First-principles data

With r2SCAN, we obtain for Zr on the Sc site (next to 6 Ga, 2 Mn and 6 Sc) in Ga5MnSc6 [#71] (1 in every 12 substituted) a cell parameter a of 4.675 angstrom, a lattice parameter b of 6.589 angstrom, a length of lattice vector c of 14.03 angstrom, a doped-site bond distance d_avg, averaged over the 14 nearest neighbours of 3.035 angstrom and a volume change per atom of 0.082 %.
With r2SCAN, we obtain for Cd on the Zn site (site 2 of 3) in Al3Zn4AgY2 [#21] (1 in every 12 substituted) a cell parameter a of 5.887 angstrom, a lattice parameter b of 5.910 angstrom, a length of lattice vector c of 10.82 angstrom, a doped-site bond distance d_avg, averaged over the 4 nearest neighbours of 2.638 angstrom and a volume change per atom of 1.374 %.
Calculations on Ag substituting for Cu (site 2 of 2) in Cu3Zn [I4/mmm] (1 in 24) with r2SCAN yield a cell parameter a of 3.614 angstrom, a length of lattice vector c of 7.415 angstrom, a doped-site bond distance d_avg, averaged over the 12 nearest neighbours of 2.636 angstrom and a volume change per atom of 1.668 %.
With r2SCAN, we obtain for Sb substituting for Sn (next to 3 Ge and 1 Si) in SnGe4Si [Pm] (1 in 4) a cell parameter a of 7.123 angstrom, a lattice parameter b of 4.096 angstrom, a length of lattice vector c of 10.03 angstrom, a doped-site bond distance d_avg, averaged over the 4 nearest neighbours of 2.646 angstrom and a volume change per atom of 0.726 %.
Calculations on Se substituting for O (site 1 of 4) in monoclinic AlNbO4 [C2/m] (1 in 32) with HSE06 yield a cell parameter a of 12.52 angstrom, a lattice parameter b of 3.747 angstrom, a length of lattice vector c of 6.484 angstrom, a doped-site bond distance d_avg, averaged over the 2 nearest neighbours of 2.277 angstrom and a volume change per atom of 3.120 %.
With r2SCAN, we obtain for Ti substituting for Zr (site 1 of 3) in Zr5Ga2C3 [C2/m] (1 in 15) a cell parameter a of 5.758 angstrom, a lattice parameter b of 3.324 angstrom, a length of lattice vector c of 16.87 angstrom, a doped-site bond distance d_avg, averaged over the 6 nearest neighbours of 2.331 angstrom and a volume change per atom of -1.264 %.
Calculations on ordered Ga0.8Al0.2P0.8As0.2 [#119] with HSE06 yield a cell parameter a of 3.899 angstrom, a length of lattice vector c of 27.51 angstrom, a mass per unit volume of 4.008 g cm⁻³, a mean distance to the closest neighbouring atom of 2.380 angstrom and a minimum atomic pair distance r_min of 2.373 angstrom.
With HSE06, we obtain for N on the O site (site 2 of 2) in VMg5O6 [#12] (1 in every 18 substituted) a cell parameter a of 5.178 angstrom, a lattice parameter b of 8.952 angstrom, a length of lattice vector c of 5.180 angstrom, a doped-site bond distance d_avg, averaged over the 6 nearest neighbours of 2.084 angstrom and a volume change per atom of 0.090 %.
With HSE06, we obtain for Al on the Si site in InNaSi2O6 [#15] (1 in every 8 substituted) a cell parameter a of 10.02 angstrom, a lattice parameter b of 9.187 angstrom, a length of lattice vector c of 5.448 angstrom, a doped-site bond distance d_avg, averaged over the 4 nearest neighbours of 1.750 angstrom and a volume change per atom of 1.710 %.
With PBEsol, we obtain for a film, in (010) orientation, of ordered Mg0.2Cd0.8Se (~9 Å slab cut parallel to the {110} planes of the cubic parent structure) a cell parameter a of 10.48 angstrom, a lattice parameter b of 14.19 angstrom, a mean distance to the closest neighbouring atom of 2.567 angstrom and a geometric thickness (center to center of the outermost atoms) of 6.870 angstrom.
With r2SCAN, we obtain for Ag5Pt7 [#12] a cell parameter a of 9.787 angstrom, a lattice parameter b of 5.617 angstrom and a length of lattice vector c of 8.436 angstrom.
With rVV10, we obtain for Mo3TiS7Te [#156] a cell parameter a of 3.265 angstrom and a length of lattice vector c of 25.46 angstrom.
With r2SCAN, we obtain for Si substituting for P in FePSe [P21/c] (1 in 12) a cell parameter a of 5.729 angstrom, a lattice parameter b of 5.700 angstrom, a length of lattice vector c of 5.778 angstrom, a doped-site bond distance d_avg, averaged over the 4 nearest neighbours of 2.351 angstrom and a volume change per atom of 0.280 %.
Calculations on Ir8Mo23Cd [#119] with r2SCAN yield a cell parameter a of 9.944 angstrom and a length of lattice vector c of 9.993 angstrom.
Calculations on N on the S site (site 1 of 3) in a sheet of WTaS3Se (1 in every 18 substituted) with r2SCAN yield a cell parameter a of 3.288 angstrom, a lattice parameter b of 5.699 angstrom, a geometric thickness (center to center of the outermost atoms) of 3.506 angstrom, a doped-site bond distance d_avg, averaged over the 3 nearest neighbours of 2.010 angstrom and a ΔA_atom/A_atom of -0.958 %.
Calculations on S on the O site (next to 4 Ca and 2 Sr) in ordered Sr0.2Ca0.8O [#12] (1 in every 15 substituted) with HSE06 yield a cell parameter a of 11.57 angstrom, a lattice parameter b of 3.496 angstrom, a length of lattice vector c of 8.586 angstrom, a doped-site bond distance d_avg, averaged over the 6 nearest neighbours of 2.655 angstrom and a volume change per atom of 4.383 %.